First-principles data

[GGA-PBEsol] B11 TiCu, (100) facet, d_slab = 9.4 Å: density of states within about 0.2 eV of the Fermi energy = 0.825 states/eV per atom
[GGA-PBEsol] TaW, (100) film, about 11 Å thick: density of states within about 0.2 eV of the Fermi energy = 1.064 states/eV per atom